Simulation summary

Q: What does DFT-HSE06 give for the (0001) surface of Ba2NiF6 in #164 (9.0 Å thick)?
A: The ionization energy is 6.36 eV.

Task: estimate the HISS result for the (11-20) surface of LuTeH in #187 (3.9 Å thick).
Answer: ionization energy 6.51 eV

Task: estimate the r2SCAN+rVV10 result for a sheet of Mo2SSe2Te in Cm (4 layers) (remark: doubtful).
Answer: ionization energy 4.87 eV

Q: What does DFT (LDA) give for the (100) surface of YWN3 in #40 (3.7 Å thick)?
A: The ionization energy is 4.36 eV.

Task: estimate the DFT-HSE06 result for a free-standing 2D crystal of ordered GeSe0.5Te0.5 in #11 (2 layers thick).
Answer: ionization energy 4.37 eV

Q: What does DFT-HSE06 give for the (100) surface of Mg2HfO4 in #12 (5.3 Å thick)?
A: The ionization energy is 7.10 eV.

Q: What does DFT-PBEsol give for the (100) surface of YSc4N5 in #87 (14.4 Å thick)?
A: The ionization energy is 3.50 eV.

Q: What does DFT-r2SCAN give for the (100) surface of SrB2C2 in #127 (8.1 Å thick)?
A: The ionization energy is 4.19 eV.

Task: estimate the HISS result for the (11-20) surface of SrMnF6 in #166 (3.6 Å thick).
Answer: ionization energy 11.55 eV

Task: estimate the HSE06+D3(BJ) result for a free-standing 2D crystal of Hf3S2SeTe3 in #146 (2 layers thick) (remark: doubtful: this k-mesh is coarse for a metal).
Answer: ionization energy 5.00 eV

Task: estimate the r2SCAN+D3(BJ) result for a free-standing 2D crystal of WMo2S5Te in #8 (3 layers thick) (remark: doubtful).
Answer: ionization energy 3.81 eV

Q: What does DFT-PBEsol give for a sheet of GaAlS3?
A: The ionization energy is 6.75 eV.

Q: What does HSE06+D3 give for a free-standing 2D crystal of ZrSnS4 in #11 (2 layers thick)?
A: The ionization energy is 7.24 eV.

Q: What does DFT-HSE06 give for the (110) surface of K2RuBr6 in #12 (11.7 Å thick)?
A: The ionization energy is 6.80 eV.

Task: estimate the HSEsol result for the (11-20) surface of wurtzite cadmium monoxide (7.2 Å thick).
Answer: ionization energy 6.94 eV

Q: What does DFT-r2SCAN give for the (010) surface of LiCaGaN2 in #14 (3.4 Å thick)?
A: The ionization energy is 4.14 eV.

Task: estimate the HSE12+SOC result for a free-standing 2D crystal of SbSeCl in #166 (3 layers thick) (remark: doubtful).
Answer: ionization energy 6.89 eV

Q: What does DFT-r2SCAN give for the (110) surface of BaCaCdPAs in #36 (12.7 Å thick)?
A: The ionization energy is 3.02 eV.

Task: estimate the DFT (LDA) result for a thin (110)-oriented layer of SrTcO3 (ca. 10 Å thick, in the ordered crystal's own setting, outermost O sites occupied by S).
Answer: ionization energy 4.57 eV

Task: estimate the MGGAC result for the (001) surface of Rb2MoO2S2 in #15 (4.2 Å thick).
Answer: ionization energy 5.96 eV

Task: estimate the r2SCAN+D3(BJ) result for a free-standing 2D crystal of ordered W0.2Mo0.8Se2 in #8 (2 layers thick) (remark: doubtful).
Answer: ionization energy 5.30 eV

Task: estimate the DFT-PBEsol result for the (11-20) surface of SrAg2Te2 in #164 (9.3 Å thick).
Answer: ionization energy 4.42 eV

Q: What does N12-SX give for the (010) surface of LiLa2O3H in #71 (7.5 Å thick)?
A: The ionization energy is 4.93 eV.

Task: estimate the DFT-PBEsol result for the (0001) surface of BiAs3 in #166 (3.7 Å thick).
Answer: ionization energy 5.20 eV